First-principles data

[DFT-r2SCAN] KZr2(PO4)3 (R-3c): VB1–VB2 splitting = 0.03 eV
[DFT-r2SCAN] K4Pm3AcO8 (R-3m): VB1–VB2 splitting = 0.00 eV